Simulation summary

At the LDA (VWN) level, Sn$_{3}$ZnTe$_{4}$ (No. 221) (remark: doubtful: it includes the strain energy of another functional's geometry) shows a ΔH$_{mix}$ relative to SnTe (Fm$\bar{3}$m) and ZnTe (Fm$\bar{3}$m) of 42.76 meV atom⁻¹.